First-principles data

SrZrO3 (Pnma), +4.5% shear strain between [010] and [100] | r2SCAN+D3(BJ) | computed electronic band gap: 4.2 eV
Bi4As2Se3 (No. 164), -3% strain along [1-100], no Poisson relaxation | HSE06+D3 | computed direct gap E_g,dir: 0.701 eV | E_strain: 8.587 meV/atom | σ_uniaxial (tensile > 0): -3.291 GPa
BiInRb2BrCl5 (No. 1) | PET-MAD-S 1.6 (machine-learned potential) | transverse sound velocity v_t of the polycrystalline aggregate: 1.232 km/s | elastic Debye temperature θ_D: 125.1 K
Zn4SSe3 (P3m1) | PET-OMAD-S (machine-learned potential) | directionally averaged lattice thermal conductivity κ_L at 300 K: 14.14 W/mK | in-plane (⊥ c) lattice thermal conductivity at 300 K: 14.97 W/mK | κ_L,c(300 K): 12.46 W/mK | directionally averaged lattice thermal conductivity at 300 K without isotope scattering: 14.69 W/mK
Al2TaTi5C4 (No. 156) | DFT-PBEsol | min. optical phonon freq. at Γ (imag. as negative): 70.43 cm^-1 | e-ph resistivity at 300 K (I ∥ ab): 27.67 μΩ·cm | phonon contribution to the c-axis resistivity at 300 K: 101.4 μΩ·cm | electron-phonon coupling strength λ: 0.302 | mean free path of electrons at 300 K: 7.657 nm
Al3PdY3Si2 (No. 189) | r2SCAN+SOC | density of states within about 0.2 eV of the Fermi energy: 0.372 states/eV per atom
ordered Ba0.75Sr0.25S0.25Se0.75 (No. 47) | DFT-HSE06 | computed electronic band gap: 2.9 eV
V3Ti5 (No. 123) | DFT-PBEsol | min. optical phonon freq. at Γ (imag. as negative): 66.96 cm^-1